We ran HSE06 on BaHfO5Si in No. 15 and found that its theoretical Eg is 5.98 eV.

We ran PBEsol on CoSiTi in No. 129 (at 5 GPa) and found that its average volume per atom is 12.6 Å3/atom.